Simulation summary

Calculations on FeMn$_{3}$N (P4/mmm) with r2SCAN yield a mass density of 6.54 g/cm^3, an energy relative to competing phases of 58 meV atom⁻¹, an atomization energy per atom of 4.07 eV per atom and a D(E$_{F}$) of 0.49 per eV per atom.

With r2SCAN+rVV10, we obtain for VCa$_{2}$LiN$_{3}$ (C2/m) a mass density of 3.31 g/cm^3, an energy relative to competing phases of 33 meV atom⁻¹ and an atomization energy per atom of 4.86 eV per atom.

With r2SCAN, we obtain for BeFe$_{4}$B (I422) a mass density of 6.96 g/cm^3, an energy relative to competing phases of 6 meV atom⁻¹, an atomization energy per atom of 4.95 eV per atom and a D(E$_{F}$) of 0.45 per eV per atom.

With r2SCAN+U, we obtain for CoCsO$_{2}$ (F-43m) a mass density of 4.90 g/cm^3 and an energy relative to competing phases of 74 meV atom⁻¹.